First-principles data

BEEF-vdW on rescaled rev-vdW-DF2 geometries run on subsurface H interstitial in Mo(111), the most weakly bound atom of an adsorbed layer of 9.7 H atoms/nm² (5 per cell), with the others left on the surface, most stable site up to 2.15 Å deep (remark: the same calculation in rev-vdW-DF2 missed its lab check on pure metals) finished: relative energy vs. surface H = 0.95 eV
BEEF-vdW on rescaled rev-vdW-DF2 geometries run on interstitial H in the subsurface of Si-terminated ZrSi2(021), axes c < a < b, the most weakly bound atom of an adsorbed layer of 9.8 H atoms/nm² (6 per cell), with the others left on the surface, most stable site up to 2.58 Å deep (remark: the same calculation in rev-vdW-DF2 missed its lab check on pure metals) finished: relative energy vs. surface H = 1.05 eV